Computed values

1. capacitor stack at 0 V (film: wurtzite AlN (0001), both electrodes: Ru (0001)), 8 cation planes thick, hcp Ru strained to fit the film, abrupt single-domain model, with 1/3 H added for each outermost cation at its top interface, polarized away from the top interface, at the interface that the polarization points toward: r²SCAN+rVV10 (remark: not checked against measurements) density of atomic contacts across the interface between film-side Al and electrode-side Ru 24.0 per nm², d_min(Al_film–Ru_electrode) 2.63 Å, ⟨d⟩ of Al(film)–Ru(electrode) contacts 2.85 Å